{"formula": "rhombohedral Ba2CoRhGa6", "sg": "R-3m, #166", "xc": "r2SCAN meta-GGA", "dNN(Co–Ga) [Å]": 2.35, "dNN(Rh–Ga) [Å]": 2.52, "dNN(Ba–Ga) [Å]": 3.44}
{"formula": "LiPuSbS4", "sg": "Imma", "xc": "r2SCAN+rVV10", "energy separation to the next valence band of the same spin [eV]": 0.09}